Calculated properties

MgCuInS<sub>3</sub> (space group Cm)
functional: HISS
conduction-band effective mass: 0.23 m₀

SrSnO<sub>3</sub> (strontium tin oxide) (space group R-3)
functional: PBEsol+D3(BJ)
remark: doubtful: it includes the strain energy of another functional's geometry
heat of formation: -2.4 eV/atom

CaYAsS (space group R3m), on the lattice of CaYPS
functional: DFT-HSE06
calculated lowest direct bandgap: 1.689 eV

ilmenite-type ZnSiO3 (space group R-3), at 5 GPa
functional: DFT-r2SCAN
remark: without LO-TO splitting
maximum zone-center phonon frequency (no LO-TO splitting): 812 1/cm

Ni4Ag (space group R-3m)
functional: PET-OMat-S (machine-learned potential)
heat of formation: 0.2 eV/atom

SnSi3 (space group Cmcm), -1.5% biaxial strain in the (100) plane
functional: TASK
mean density of states in a window of roughly ±0.2 eV centred on E<sub>F</sub>: 0.155 states/eV per atom

HfPtO<sub>4</sub> (space group I4<sub>1</sub>md)
functional: HSEsol
remark: without LO-TO splitting
maximum zone-center phonon frequency (no LO-TO splitting): 816 1/cm

BaYZn<sub>4</sub> (space group C2/m)
functional: DFT-r2SCAN
remark: doubtful: two programs disagree under PBEsol
length of lattice vector b: 8.194 Å
c lattice constant: 4.075 Å